DFT results

Crystal  Space group  Case  Theory  Remark  Result
gaseous GeH3I  -  name: iodogermane  ωB97M-V//ωB97X-D3(BJ)  -  Ge 4p contribution to the orbital occupied by the extra electron at the optimized anion geometry 40 %; I 5p contribution to the orbital occupied by the extra electron at the optimized anion geometry 32 %; Ge 4s contribution to the orbital occupied by the extra electron at the optimized anion geometry 15 %; H 1s contribution to the orbital occupied by the extra electron at the optimized anion geometry 10 %; RMS radius of the excess-electron orbital in the relaxed anion 2.4 Å
cubic SrTiO3  Pm-3m  N on O's site  DD-RSH-CAM  -  nearest-neighbor N-O distance (charge state +3) 1.24 Å; displacement of N from the lattice site in charge state +3 0.29 Å; nearest-neighbor N-O distance (charge state +2) 1.34 Å; displacement of N from the lattice site in charge state +2 0.10 Å; nearest-neighbor N-Ti distance (charge state -1) 1.86 Å; displacement of N from the lattice site in charge state -1 0.01 Å
HiPr-amd adsorbed on Si-terminated CoSi2(111)  -  HiPr-amd: N,N'-diisopropylacetamidine  rev-vdW-DF2  -  d_min(N–Si), adsorbate N to surface Si 1.92 Å; longest C–C bond in the adsorbed species 1.53 Å; maximum C–N bond distance in the adsorbate 1.50 Å
CH3NC(CH3)NCH2 adsorbed on Ni(111)  -  -  detailed balance with unit sticking on optB88-vdW//rev-vdW-DF2  the same calculation in rev-vdW-DF2 missed its lab check on binding energies  log10 k_des (s⁻¹) at 200 °C -8.2; log10 k_des (s⁻¹) at 300 °C -3.5; log10 k_des (s⁻¹) at 400 °C -0.3
cubic BAs  F-43m, no. 216  antimony substitutional on arsenic, uncharged  r²SCAN + T-matrix  not checked against measurements  resonant frequency of phonon–defect scattering 4.1 THz
the aqueous conversion of [Nb(C6H6O7)(OH)3] (distorted octahedral, singlet, ligand bound by 1 alcohol O and 2 carboxyl O, protonated at carboxyl O ×2) to [Nb(C6H6O7)(OH)3(H2O)] (octahedral, singlet, ligand bound by 1 alcohol O and 1 carboxyl O, protonated at carboxyl O ×2)  -  balanced by liquid water; ligand, in any protonation state: citrate  PBE0-D3(BJ)/SMD//B3LYP-D4 with no outer waters  not checked against measurements  ΔG°(25 °C) 12.5 kJ/mol
Rh2Al5  P63/mmc  -  r²SCAN+rVV10//rev-vdW-DF2  -  heat of formation -0.78 eV atom⁻¹
baddeleyite-type HfO2  -  titanium substitutional on hafnium, charge 0, atom: O with 1 Ti at 1.89 Å and 2 Hf at 2.11 to 2.18 Å, 1.9 Å from the defect  r²SCAN ΔSCF  such values missed their lab check  O 1s core-level shift relative to the same site in the perfect crystal 0.10 eV; O 1s core-level shift with respect to the site-averaged pristine bulk value -0.14 eV; O 1s initial-state CLS vs. the equivalent site in defect-free bulk 0.42 eV; core-hole screening component of the oxygen 1s XPS chemical shift vs. the same crystallographic site in the defect-free crystal -0.32 eV
Rh(acac)(cod) adsorbed on Rh(111)  -  acac: acetylacetonate, cod: 1,5-cyclooctadiene  rev-vdW-DF2  -  shortest bond from adsorbate Rh to surface Rh 3.01 Å; d_min(C–Rh), adsorbate C to surface Rh 2.15 Å; d_min(O–Rh), adsorbate O to surface Rh 2.09 Å; longest C–C bond in the adsorbed species 1.54 Å; maximum Rh–O bond distance in the adsorbate 2.13 Å; maximum C–O bond distance in the adsorbate 1.39 Å
polar o-phase (Pca21) Hf0.5Zr0.5O2 (011) film with 8 layers of metal ions and vacuum on both sides  -  polar axis along c, alternating Hf/Zr layers, substitution of 2 F for one O, 1 per face per 37 Å² cell, face polarity labels taken from the as-cut slab  r²SCAN+rVV10  not checked against measurements; the film left that phase as it relaxed, and what it became depends on the search  cation interlayer distance d_7,8, counted from the positive polar face 1.490 Å
Ni(CH2CHCH2)Cp adsorbed on Ni/Si-terminated NiSi(111)  -  -  r²SCAN+rVV10//rev-vdW-DF2  the same calculation in rev-vdW-DF2 missed its lab check  formation energy (against Ni(CH2CHCH2)Cp(g)) -2.15 eV; formation energy referenced to solid Ni and gas-phase CH4 and H2 8.76 eV
Na + Br system (two neutral atoms in free space)  -  lowest state found, E(AB) − E(A) − E(B)  scalar-relativistic r²SCAN  not checked against measurements  energy relative to the separated atoms at R = 1.1 Å 43.72 eV; energy relative to the separated atoms at R = 1.2 Å 30.07 eV; energy relative to the separated atoms at R = 1.3 Å 20.74 eV; energy relative to the separated atoms at R = 1.4 Å 13.94 eV; energy relative to the separated atoms at R = 1.5 Å 8.814 eV; energy relative to the separated atoms at R = 1.6 Å 4.964 eV
gaseous RhCl⁻  -  doublet, anion of: rhodium monochloride  r²SCAN-D4//ωB97X-D3(BJ)  -  quartet–doublet electronic energy gap (EQ − ED) 0.11 eV
bare W(110)  -  reaction MoOCl4 → MoOCl3* + Cl* at a full inhibitor layer of butanal (bound by butanal → C4H7O* + ½ H2; 4.0 per nm²), 1.48 nm² cell  r²SCAN+rVV10  not checked against measurements; a product has no bond to the surface, and might desorb; the inhibitors move aside, over an unknown barrier  reaction energy to the adsorbed products, relative to the separated reactants -1.87 eV
SiH3Cl* dissociation into SiH2Cl* and H* on the Si-terminated (112) surface of tetragonal MoSi2 with 14.5 preadsorbed F atoms per nm²  -  lateral cell area: 1.24 nm²  optB88-vdW//rev-vdW-DF2  the same calculation in rev-vdW-DF2 missed its lab check on clean surfaces' barriers; the layer has a lower arrangement that the search missed; the surface itself rearranges; the layer rearranges into a higher form than its reference, and a lower one may exist; may include a further rebuilding of the surface; it binds differently on the clean surface  TS energy shift, covered minus clean surface, gas-referenced 0.97 eV
non-crystalline Al2O3 with 7.2 surface OH groups per square nanometer  -  H2 adsorbed on a full inhibitor layer of pivalic acid (bound by tBuCOOH + OH* → C5H9O2* + H2O; 3.6 per nm²), slab cell with a surface area of 1.11 nm²  transition-state theory on optB88-vdW//r²SCAN+rVV10  r2SCAN+rVV10 missed its lab check on layers' densities and losses; one patch of a glass that a learned potential made; the slab has a lower form  log10 of the molecular desorption rate constant in s⁻¹ at 150 °C 12.2; log10 of the molecular desorption rate constant in s⁻¹ at 250 °C 12.1; log10 of the molecular desorption rate constant in s⁻¹ at 350 °C 12.1; log10 of the molecular desorption rate constant in s⁻¹ at 450 °C 12.0